{"formula": "the reaction Rh(acac)* + O* → Rh* + CH3C(O)2CHC(CH3)O* on Rh(211)", "case": "acac: acetylacetonate", "xc": "RPBE//rev-vdW-DF2", "remark": "this method puts whole depositions too far uphill", "reaction energy (each species adsorbed separately) [eV]": 1.51}